α-quartz SiO2(0001) with 9.7 geminal silanols per nm², C atom (in C3H9Si; bonded to 3 H and Si; one of 3 alike) of the adsorbed product of the step O-H* + SiMe3(NMe2) → O-SiMe3* + HNMe2, coverage 0.70 per nm² by r2SCAN ΔSCF on r2SCAN+rVV10 geometries (remark: its lab check passed, but had no case like this; the product may have lower forms) → C 1s BE (vs. E_vac of the adsorbate-free surface, one-point calibration to experiment) 289.63 eV
amorphous HfO2 with 6.7 OH per nm², C atom (in C11H24HfN3; bonded to H, 2 C and Hf; one of 5 alike) of reacted HfCp(NMe2)3 (split into C9H17HfN2 (on O) and C2H7N (with H from the slab, with no bond to the surface)), coverage 0.84 per nm² by HSE06 ΔSCF on r2SCAN+rVV10 geometries (remark: its lab check passed, but had no case like this; one small patch, and a learned potential made the glass; other products may be lower) → C 1s BE (vs. E_vac of the adsorbate-free surface, one-point calibration to experiment) 288.37 eV
2×1-reconstructed Si(100) slab with both atoms of every dimer singly F-terminated, C atom (in CH3; bonded to 3 H, and to Si of the surface) of reacted InMe3 (split into C2H6FIn (with F from the slab, with no bond to the surface) and CH3 (on Si)), 0.85 nm⁻² coverage by r2SCAN ΔSCF on r2SCAN+rVV10 geometries (remark: its lab check passed, but had no case like this; other products may be lower) → C 1s BE (vs. E_vac of the adsorbate-free surface, one-point calibration to experiment) 290.09 eV
Ru(0001), with a quarter layer of O in hcp hollows (2×2), C atom (bonded to 3 H and C; one of 2 alike) of intact adsorbed Ru(EtCp)2, coverage 0.99 per nm² by PBEsol ΔSCF on r2SCAN+rVV10 geometries (remark: its lab check passed, but had no case like this; the hole is probably overscreened in this small cell) → BE(C 1s) relative to the Fermi edge with single-line experimental calibration 284.79 eV
pristine surface of amorphous InGaZnO₄, C atom (in C2H3O2; bonded to 3 H and C) of reacted acetic acid (split into C2H3O2 (on In and Zn) and H (on O)), 0.86 nm⁻² coverage by r2SCAN ΔSCF on r2SCAN+rVV10 geometries (remark: its lab check passed, but had no case like this; one small patch, and a learned potential made the glass; other products may be lower) → C 1s BE (vs. E_vac of the adsorbate-free surface, one-point calibration to experiment) 291.18 eV
β-Si₃N₄ (0001) surface without adsorbates, C atom (in C5H7O2; bonded to 3 H and C; one of 2 alike) of reacted acetylacetone (enol) (split into C5H7O2 (on N and Si) and H (on N)), 0.67 nm⁻² coverage by HSE06 ΔSCF on r2SCAN+rVV10 geometries (remark: its lab check passed, but had no case like this; the surface is metastable, as it has a lower form; other products may be lower) → C 1s BE (vs. E_vac of the adsorbate-free surface, one-point calibration to experiment) 290.08 eV
O(2×1)/Mo(110) with threefold-hollow adsorption at θ_O = 0.5, C atom (bonded to 2 H and 2 C) of intact adsorbed EtCOOH, 0.89 nm⁻² coverage by r2SCAN ΔSCF on r2SCAN+rVV10 geometries (remark: its lab check passed, but had no case like this) → BE(C 1s) relative to the Fermi edge with single-line experimental calibration 285.83 eV
bare, unpassivated (110) RuAl, C atom (bonded to H and 2 C, and to Ru and Al of the surface; one of 2 alike) of intact adsorbed (benzene)(1,3-cyclohexadiene)ruthenium, 1.00 nm⁻² coverage by PBEsol ΔSCF on r2SCAN+rVV10 geometries (remark: its lab check passed, but had no case like this; partly dissociated, with a bond stretched by over 18%; at best metastable, as a reacted form is lower) → BE(C 1s) relative to the Fermi edge with single-line experimental calibration 284.50 eV
surface-hydroxylated (0001) α-Al₂O₃ (areal density of bridging OH = 15.3 nm⁻²), C atom (in CH4Al; bonded to 3 H and Al) of reacted AlMe (turned into CH4Al (with H from the slab, on O)), 0.73 nm⁻² coverage by r2SCAN ΔSCF on r2SCAN+rVV10 geometries (remark: its lab check passed, but had no case like this; other products may be lower) → C 1s BE (vs. E_vac of the adsorbate-free surface, one-point calibration to experiment) 287.71 eV
gaseous isobutene, C atom (bonded to 3 C), isolated molecule by PBEsol ΔSCF on r2SCAN+rVV10 geometries → C 1s CEBE (vs. vacuum, calibrated to one measured line) 290.86 eV, ΔBE(C 1s) vs. gas-phase CH₄ (reference C bonded to 4 H) 0.02 eV